DFT results

1. ordered Hf0.4Zr0.6O2 (I4/mmm): r2SCAN formation energy -3.70 eV/atom
2. SrMnHf2O6 (Pmc2_1): r²SCAN+U formation energy -3.38 eV/atom
3. Sr4CrOsTc2O12 (P4/m): r²SCAN+U formation energy -2.49 eV/atom
4. MnV2N3 (P-62m): r2SCAN formation energy -0.98 eV/atom
5. K6MgSi8 (Pnnm): r2SCAN formation energy -0.10 eV/atom
6. KAgPdO2 (Cmcm): HSE06 formation energy -0.74 eV/atom
7. VSiB (Cmcm): PBE formation energy -0.59 eV/atom
8. C6H4O4S2 (P1): r²SCAN+D4 formation energy -0.47 eV/atom
9. MnIn3As4 (P-43m): PBE formation energy -0.11 eV/atom
10. LaNi4Si (Cmmm): PBE formation energy -0.54 eV/atom
11. Gd2U14O31 (Fmm2): r²SCAN+U formation energy -3.69 eV/atom
12. Hf3Ta5Rh10Al2 (P4/mmm): PBE formation energy -0.70 eV/atom
13. La2Be2TiO7 (P2_1): r2SCAN formation energy -3.34 eV/atom
14. LiMnNiSi (F-43m): r2SCAN formation energy -0.39 eV/atom
15. LiMgP (P-43m): HSEsol formation energy -0.84 eV/atom
16. NaInAl2S4 (P4/mcc): r²SCAN+rVV10 formation energy -1.19 eV/atom